Calculated properties

| Compound | Space group | System | Theory | Result |
|---|---|---|---|---|
| Zr2CBr2 | P-3m1 | spin-orbit: if heavy | phonons alone in r2SCAN, at 300 K | phonon-limited resistivity at 300 K in r2SCAN, with any correction for spin-orbit coupling 52.44 μΩ cm; mean free path of electrons at 300 K 16.6 nm |
| ScNb2GeC | No. 63 | spin-orbit: if heavy | phonons alone in r2SCAN, at 300 K | phonon-limited resistivity at 300 K in r2SCAN, with any correction for spin-orbit coupling 37.80 μΩ cm; mean free path of electrons at 300 K in r2SCAN, with any correction for spin-orbit coupling 4.8 nm |
| Ti3B3N | Cmcm | spin-orbit: if heavy | phonons alone in r2SCAN, at 300 K | phonon-limited resistivity at 300 K in r2SCAN, with any correction for spin-orbit coupling 36.13 μΩ cm; mean free path of electrons at 300 K in r2SCAN, with any correction for spin-orbit coupling 7.2 nm |
| Li2CaN | P3m1 | spin-orbit: if heavy | phonons alone in r2SCAN, at 300 K | phonon-limited resistivity at 300 K in r2SCAN, with any correction for spin-orbit coupling 28.25 μΩ cm; mean free path of electrons at 300 K in r2SCAN, with any correction for spin-orbit coupling 12.4 nm |
| Sc2Al5Si | No. 123 | spin-orbit: if heavy | phonons alone in r2SCAN, at 300 K | phonon-limited resistivity at 300 K in r2SCAN, with any correction for spin-orbit coupling 12.95 μΩ cm; mean free path of electrons at 300 K in r2SCAN, with any correction for spin-orbit coupling 10.6 nm |
| Ca7LuPd8 | Pm-3m | spin-orbit: if heavy | the Boltzmann equation for a metal (on r2SCAN's electron-phonon coupling, with PBEsol's spin-orbit correction) | phonon-limited resistivity at 300 K in r2SCAN, with any correction for spin-orbit coupling 9.44 μΩ cm; phonon-limited resistivity at 300 K along the best direction in r2SCAN, with any correction for spin-orbit coupling 9.44 μΩ cm; ratio of the highest to the lowest resistivity by direction in r2SCAN, with any correction for spin-orbit coupling 1.00; mean free path of electrons at 300 K in r2SCAN, with any correction for spin-orbit coupling 26.0 nm; Drude lifetime of the electrons at 300 K 29.6 fs |
| MgIr8Al7 | No. 221 | spin-orbit: if heavy | the Boltzmann equation for a metal (on r2SCAN's electron-phonon coupling, with PBEsol's spin-orbit correction) | phonon-limited resistivity at 300 K in r2SCAN, with any correction for spin-orbit coupling 1.97 μΩ cm; phonon-limited resistivity at 300 K along the best direction in r2SCAN, with any correction for spin-orbit coupling 1.97 μΩ cm; ratio of the highest to the lowest resistivity by direction in r2SCAN, with any correction for spin-orbit coupling 1.00; mean free path of electrons at 300 K in r2SCAN, with any correction for spin-orbit coupling 153.1 nm; Drude lifetime of the electrons at 300 K 126.2 fs; resistivity at 300 K of a square wire 8 nm wide in r2SCAN, with any correction for spin-orbit coupling 34.6 μΩ cm |
| Na4AgAu | No. 124 | spin-orbit: if heavy | the Boltzmann equation for a metal (on r2SCAN's electron-phonon coupling, with PBEsol's spin-orbit correction) | phonon-limited resistivity at 300 K in r2SCAN, with any correction for spin-orbit coupling 5.79 μΩ cm; phonon-limited resistivity at 300 K along the best direction in r2SCAN, with any correction for spin-orbit coupling 2.75 μΩ cm; ratio of the highest to the lowest resistivity by direction in r2SCAN, with any correction for spin-orbit coupling 4.70; mean free path of electrons at 300 K in r2SCAN, with any correction for spin-orbit coupling 26.5 nm; Drude lifetime of the electrons at 300 K 26.6 fs |
| PtCd | No. 123 | spin-orbit: if heavy | the Boltzmann equation for a metal (on r2SCAN's electron-phonon coupling, with PBEsol's spin-orbit correction) | phonon-limited resistivity at 300 K in r2SCAN, with any correction for spin-orbit coupling 4.31 μΩ cm; phonon-limited resistivity at 300 K along the best direction 3.20 μΩ cm; ratio of the highest to the lowest resistivity by direction 1.63; mean free path of electrons at 300 K in r2SCAN, with any correction for spin-orbit coupling 29.1 nm; Drude lifetime of the electrons at 300 K in r2SCAN, with any correction for spin-orbit coupling 24.1 fs; resistivity at 300 K of a square wire 8 nm wide in r2SCAN, with any correction for spin-orbit coupling 15.6 μΩ cm |
| Mo4RuAl6B4 | No. 71 | spin-orbit: if heavy | phonons alone in r2SCAN, at 300 K | phonon-limited resistivity at 300 K in r2SCAN, with any correction for spin-orbit coupling 30.26 μΩ cm; mean free path of electrons at 300 K in r2SCAN, with any correction for spin-orbit coupling 11.7 nm |
| Sc4AlB6 | Cmmm | spin-orbit: if heavy | phonons alone in r2SCAN, at 300 K | phonon-limited resistivity at 300 K in r2SCAN, with any correction for spin-orbit coupling 22.44 μΩ cm; mean free path of electrons at 300 K in r2SCAN, with any correction for spin-orbit coupling 8.6 nm |
| Hf2ZrInB4 | P3m1 | spin-orbit: if heavy | the Boltzmann equation for a metal (on r2SCAN's electron-phonon coupling, with PBEsol's spin-orbit correction) | phonon-limited resistivity at 300 K in r2SCAN, with any correction for spin-orbit coupling 24.79 μΩ cm; phonon-limited resistivity at 300 K along the best direction 19.09 μΩ cm; ratio of the highest to the lowest resistivity by direction 3.22; mean free path of electrons at 300 K in r2SCAN, with any correction for spin-orbit coupling 9.8 nm; Drude lifetime of the electrons at 300 K in r2SCAN, with any correction for spin-orbit coupling 17.1 fs; resistivity at 300 K of a square wire 8 nm wide in r2SCAN, with any correction for spin-orbit coupling 33.2 μΩ cm |
| Na3PrN | No. 129 | spin-orbit: if heavy | phonons alone in r2SCAN, at 300 K | phonon-limited resistivity at 300 K in r2SCAN, with any correction for spin-orbit coupling 8.43 μΩ cm; mean free path of electrons at 300 K in r2SCAN, with any correction for spin-orbit coupling 26.8 nm |
| HfTiCuAl5 | No. 25 | spin-orbit: if heavy | the Boltzmann equation for a metal (on r2SCAN's electron-phonon coupling, with PBEsol's spin-orbit correction) | phonon-limited resistivity at 300 K in r2SCAN, with any correction for spin-orbit coupling 8.52 μΩ cm; phonon-limited resistivity at 300 K along the best direction 6.64 μΩ cm; ratio of the highest to the lowest resistivity by direction 1.82; mean free path of electrons at 300 K in r2SCAN, with any correction for spin-orbit coupling 19.5 nm; Drude lifetime of the electrons at 300 K in r2SCAN, with any correction for spin-orbit coupling 24.5 fs; resistivity at 300 K of a square wire 8 nm wide in r2SCAN, with any correction for spin-orbit coupling 20.6 μΩ cm |
| SrNiAl3 | No. 107 | spin-orbit: if heavy | phonons alone in r2SCAN, at 300 K | phonon-limited resistivity at 300 K in r2SCAN, with any correction for spin-orbit coupling 15.60 μΩ cm; mean free path of electrons at 300 K in r2SCAN, with any correction for spin-orbit coupling 8.2 nm |
| CaHf3B8 | No. 191 | spin-orbit: if heavy | the Boltzmann equation for a metal (on r2SCAN's electron-phonon coupling, with PBEsol's spin-orbit correction) | phonon-limited resistivity at 300 K in r2SCAN, with any correction for spin-orbit coupling 12.50 μΩ cm; phonon-limited resistivity at 300 K along the best direction in r2SCAN, with any correction for spin-orbit coupling 10.30 μΩ cm; ratio of the highest to the lowest resistivity by direction in r2SCAN, with any correction for spin-orbit coupling 2.11; mean free path of electrons at 300 K in r2SCAN, with any correction for spin-orbit coupling 19.0 nm; Drude lifetime of the electrons at 300 K in r2SCAN, with any correction for spin-orbit coupling 24.5 fs; resistivity at 300 K of a square wire 8 nm wide in r2SCAN, with any correction for spin-orbit coupling 27.5 μΩ cm |